Compound & Symmetry & Method & Result \\
\hline
Ca$_{2}$BiSb (calcium bismuth antimonide) & R3m, rhombohedral & r2SCAN+rVV10 & V/N 33.5 A^3/atom \\
Sc3In2Se6 & C2/m & r2SCAN+rVV10 & shear modulus G 29.4 GPa; Young's modulus 72.5 GPa; Poisson's ratio ν 0.23; density 5.02 g/cc; bulk modulus (K) 45.0 GPa; universal anisotropy index A^U 0.43 \\
Ta$_{2}$Fe$_{3}$Ge (tantalum iron germanide) & P6$_{3}$/mmc, hexagonal & DFT (r2SCAN) & distance between nearest iron atoms 2.34 Å; nearest-neighbour bond length d(Fe–Ge) 2.48 Å; nearest-neighbour bond length d(Ta–Ge) 2.84 Å \\
H$_{10}$N$_{2}$O$_{6}$P$_{2}$ & Pccn, orthorhombic & hybrid DFT (HSE06) & calculated min. direct gap 6.88 eV; calculated band gap with SOC 6.78 eV \\